Simulation summary

formula, space group, system, method, remark, result, experiment
Ni2GeSi, P2_1, -, SevenNet-0 (machine-learned potential), without LO-TO splitting, highest zone-center phonon 347 cm⁻¹, -
In4SbP3, P-43m, -, DFT-PBE, -, volume 28.8 Å³ per atom, -
Ti3GeO8, Imm2, -, DFT (LDA), -, volume 11.3 Å³ per atom, -
4H-carborundum(10-10) surface, -, "hydrogen-terminated film, 10.7 Å thick", PBE0@PBE, -, calculated smallest direct gap 4.218 eV, "bulk SiC (cubic, F-43m): smallest direct gap 6.0 eV (300 K)"
In3Ga2As5(100) surface, Imm2, 6.3 Å thick, DFT-r2SCAN, -, electron affinity 4.47 eV, -
ZrNb2CN2(010) surface, Immm, 4.5 Å thick, DFT-r2SCAN, -, mean distance to the nearest neighbour 2.158 Å; distance between the film's outermost nuclei 2.463 Å; shortest distance between two atoms 2.123 Å, -
Al2TaNbO8, Cm, -, DFT-PBEsol, -, hole mass (harmonic mean over directions) 2.779 m_e; shear modulus (Hill average) 79.92 GPa; Young's modulus (Hill average) 210.2 GPa; highest zone-centre vibration of the computed cell 935.0 cm⁻¹; energy of mixing from AlTaO4 and AlNbO4 in the C2/m structure 0.169 meV/atom; Poisson's ratio (Hill average) 0.315, -
Bi2O2Se, I4/mmm, "P substituting for Se, 1 in 5", r2SCANh, doubtful, net spin moment of the cell 1 μB, -
HfWO4, P4/mmm, "(101) surface, 5.7 Å film", DFT (LDA), doubtful: it includes the strain energy of another functional's geometry, surface energy 1.36 J/m², -
Hf3ZrO8, I-42m, "neutral missing O atom (10-fold site), 24-atom supercell, referenced to the pure elements", DFT-r2SCAN, doubtful: it includes the strain energy of another functional's geometry, formation energy 6.50 eV, -
AgPtGa8, C222, -, DFT (LDA), doubtful: it includes the strain energy of another functional's geometry, energy of mixing from PtGa4 and AgGa4 in the Ccce structure 3.869 meV/atom, -
TiMoN2(10-10) surface, P-3m1, 5.0 Å thick, DFT-PBE, -, mean distance to the nearest neighbour 2.045 Å; distance between the film's outermost nuclei 3.684 Å; shortest distance between two atoms 1.960 Å, -
BiSbTe3, P2/m, "sheet, 1 layer", PBE+D3(BJ), -, hole mass (harmonic mean over directions) 0.254 m_e, -
CuAl5, P-3m1, "neutral missing Al atom (site 2 of 5), supercell of 48 atoms", DFT-r2SCAN, -, density of states within about 0.4 eV of the Fermi level 0.345 states/eV per atom, -
silicon(IV) oxide, P6_322, "neutral missing O atom (site 2 of 2), 36-atom host supercell, Si-rich regime", DFT-r2SCAN, -, formation energy 1.18 eV, -
TaTiRu2(110) surface, P4/mmm, 6.5 Å thick, DFT-PBEsol, -, work function 4.68 eV, -
Mg3P2, Pn-3m, "(111) surface, 13.8 Å film", HSE06@PBE, -, calculated smallest direct gap 2.059 eV, bulk Mg3P2 (Ia-3): band gap 1.6 eV (approximate value)
In3P2Sb(010) surface, Imm2, 19.4 Å thick, DFT-PBEsol, -, electron affinity 4.26 eV, -
B20 rhodium monogermanide, P2_13, "Sb atom occupying a Ge lattice site, 1 of 16 replaced", r2SCAN+SOC, -, density of states within about 0.4 eV of the Fermi level 0.259 states/eV per atom, -
CsTlClI(110) surface, P4mm, 3.5 Å thick, DFT (LDA), doubtful: it includes the strain energy of another functional's geometry, surface energy 0.17 J/m², -
YIn2N3, P-3m1, -, DFT-PBE, -, lattice constant a 3.409 Å; lattice constant c 8.117 Å; density 7.331 g/cm³; mean distance to the nearest neighbour 2.387 Å; shortest distance between two atoms 2.385 Å, -
TiMoS2Se2, P3m1, "Sb atom occupying a Se lattice site (next to 3 Ti), 1 of 8 replaced", PET-OMat-S (machine-learned potential), doubtful: it includes the strain energy of another functional's geometry, substitution energy 1.43 eV, -
CuZn(11-20) surface, R-3m, 7.8 Å thick, DFT-PBEsol, -, work function 3.87 eV, -
ferrite (elemental iron), -, "(001) surface, 7.1 Å thick", DFT-PBE, -, surface energy 2.54 J/m², Fe (Im-3m): mean surface energy 2.1 J/m² (generally measured just below the melting point)